| crystal | symmetry | case | functional | remark | result |
|---|---|---|---|---|---|
| Si | - | arsenic-carbon pair (As_Si–C_i), spin-1/2 center with charge 0, near-Cs symmetry | r2SCAN on HSE06 geometries | sensitive to the k-mesh | total spin-up minus spin-down population of the As atoms -0.01 electrons; total spin-up minus spin-down population of the C atoms 0.61 electrons; total spin-up minus spin-down population of the Si atoms 0.40 electrons |
| zinc-blende GaAs | F-43m | interstitial N, charge 0, spin 1/2, about C2v symmetry | PBEsol on HSE06 geometries | - | total spin-up minus spin-down population of the As atoms 0.80 electrons; total spin-up minus spin-down population of the Ga atoms 0.13 electrons; total spin-up minus spin-down population of the N atoms 0.07 electrons |
| quartz (SiO2) | P3_221, trigonal | arsenic-phosphorus pair (AsSi–PSi), q = +1, S = 1/2, approximately C1 symmetry | DD-PBE0 on HSE06 geometries | this charge is never the stable one | total spin-up minus spin-down population of the As atoms 0.40 electrons; total spin-up minus spin-down population of the O atoms 0.59 electrons; total spin-up minus spin-down population of the P atoms 0.01 electrons; total spin-up minus spin-down population of the Si atoms 0.01 electrons |
| monoclinic ZrO2 | - | arsenic atom occupying a zirconium lattice site (AsZr), q = -2, S = 1/2, approximately C1 symmetry | PBEsol on HSE06 geometries | this charge is never the stable one | total spin-up minus spin-down population of the As atoms 0.51 electrons; total spin-up minus spin-down population of the O atoms 0.34 electrons; total spin-up minus spin-down population of the Zr atoms 0.15 electrons |